DFT results

SiGe (space group Pmma), -3% biaxial strain in the (010) plane, other dimensions held / PET-OMAD-S (machine-learned potential) / energy relative to the unstrained cell 23.59 meV/atom / mean in-plane stress, positive in tension -6.262 GPa
ordered Sn₀.₂₅Ge₀.₇₅ (space group C2/m) / revPBE (remark: doubtful) / density of states within about 0.2 eV of the Fermi level 0.049 states/eV per atom
HgCuI₄ (space group P-4m2) / PBE+D3(BJ) / density of states within about 0.2 eV of the Fermi level 0.746 states/eV per atom
Al2AsSb (space group P3m1) / PET-OMat-S (machine-learned potential) / elastic constant C44 27.20 GPa
Al₂GaInN₄ (space group P-4m2) / r2SCAN meta-GGA / volume 11.8 Å³ per atom
InScYN₃ (space group Pm) / HSEsol / calculated smallest direct gap 2.327 eV
NaCl-type SnSe / DFT-LDA / shear modulus (Hill average) 36.44 GPa / Young's modulus (Hill average) 90.83 GPa / Poisson's ratio (Hill average) 0.246 / longitudinal speed of sound in a polycrystal 4.111 km/s / transverse speed of sound in a polycrystal 2.385 km/s / elastic Debye temperature 267.3 K [observed: SnSe (Pnma): transverse speed of sound 1250 m/s (ultrasonic pulse echo); SnSe (orthorhombic distorted rock salt, Pnma): Debye temperature 188 K (300 K); SnSe (α, Pnma): shear modulus 16 GPa, Young's modulus 39 GPa, Poisson's ratio 0.22, longitudinal speed of sound 2717 m/s]
VNb₃O₈ (space group Cmmm) / HSE06 hybrid DFT (remark: not the ground state) / largest spin moment on one atom 1.882 μB
NiSc₅N₆ (space group P-3m1) / PET-OMat-S (machine-learned potential) / energy of formation -1.52 eV per atom
HfO₂ (space group Pnma), on the lattice of TiO2 / DFT (PBE) / static permittivity 6.8 [observed: unstrained HfO2 (phase not stated): static permittivity 25 (298 K)]
K2NiF4-type SnSr₂O₄ (space group I4/mmm), +0.8% biaxial strain in the (110) plane / r2SCAN meta-GGA / energy relative to the unstrained cell 1.258 meV/atom / mean in-plane stress, positive in tension 1.889 GPa
Ti2Co3Al3 (space group P-4m2), +0.75% biaxial strain in the (001) plane / EAM (force field) (remark: doubtful: it relaxed to a cell whose proportions differ from the given one's by over 8%) / volume 14.7 Å³ per atom